Calculated properties

When the reaction O-H* + HfCp2Me2 → O-Hf(C5H5)2Me* + CH4 (HfCp2Me2 = bis(cyclopentadienyl)dimethylhafnium) at a full inhibitor layer of butylphosphonic acid (bound by BuPO3H2 + OH* → PC4H10O3* + H2O; 3.4 per nm²), less one molecule per cell, on a-SiO<sub>2</sub> (4.1 OH/nm²) (1.45 nm² cell, gas at 10 Pa) is calculated with transition-state theory on ωB97M-V//r2SCAN+rVV10 (remark: not checked against measurements; a higher saddle may lie on the way; a spectator ligand has slipped on or left its metal; one patch of a glass that a learned potential made; the slab has a lower form; with estimated vibrations), the log10 of the net rate per site in s⁻¹, ignoring competing reactions (150 °C) is -3.7, the log10 of the net rate per site in s⁻¹, ignoring competing reactions (250 °C) is -3.7 and the log10 of the net rate per site in s⁻¹, ignoring competing reactions (350 °C) is -3.6.

We ran transition-state theory on optB88-vdW//r2SCAN+rVV10 on the reaction HfI4 → HfI3* + I* at a full inhibitor layer of butylphosphonic acid (bound by BuPO3H2 → PC4H10O3* + ½ H2; 5.4 per nm²) on bare W(110) (1.48 nm² cell, gas at 10 Pa) (remark: not checked against measurements; from a constrained structure, not a true saddle; the final products' energy is unknown; with estimated vibrations) and found that its log10 of the net rate per site in s⁻¹, ignoring competing reactions (150 °C) is -96.8, its log10 of the net rate per site in s⁻¹, ignoring competing reactions (250 °C) is -78.7 and its log10 of the net rate per site in s⁻¹, ignoring competing reactions (350 °C) is -66.4.